First-principles data

| Crystal | Case | Theory | Result |
|---|---|---|---|
| the second intermediate in the aqueous cleavage of the Si-Si bond of Si(OH)3-Si(GeH3)3 (a cluster model of SiGe) by F⁻ | 3 further explicit waters, etchant at 1 mol/L, associative path; at this point: with the bond broken and a new group on the center | B3LYP-D4/C-PCM | d(Si–Si) for the bond to the leaving group 4.032 Å; Si-F bond length (entering group) 1.614 Å; angle subtended at the central atom by the added group and the leaving group 153 degrees |
| second intermediate in the aqueous cleavage of the Si-Si bond of Si(OH)3-Si(GeH3)3 (a cluster model of SiGe) by OH⁻ | 3 further explicit waters, etchant at 1 mol/L, associative path; at this point: with the bond broken and a new group on the center | B3LYP-D4/C-PCM | d(Si–Si) for the bond to the leaving group 4.028 Å |